{"formula": "wurtzite ZnO", "sg": "P6₃mc", "case": "Zn-site Si complexed with a Zn monovacancy, charge +1, spin 1/2, about C1 symmetry, nucleus: Zn with 4 O at 1.97 to 1.98 Å, 3.56 Å from the atom with the most spin", "xc": "PBEsol on HSE06 geometries", "remark": "the sign means little, as η is near 1", "⁶⁷Zn quadrupolar coupling constant C_Q [MHz]": -0.61}